DFT results

[HSE06 on r2SCAN geometries] amorphous In-Ga-Zn oxide (In:Ga:Zn = 2:1:3), In atom (bonded to 5 O; to 6 O without the defect; 2.41 Å from the defect) at an O vacancy (charge +2; the missing O was bonded to 3 In and 1 Zn; nearest metals In at 2.2 Å, Zn at 2.4 Å, In at 2.4 Å, In at 2.5 Å and Zn at 2.8 Å) (remark: such values missed their lab check, which had only other elements; a learned potential made the glass): C_Q(¹¹⁵In) = 327 MHz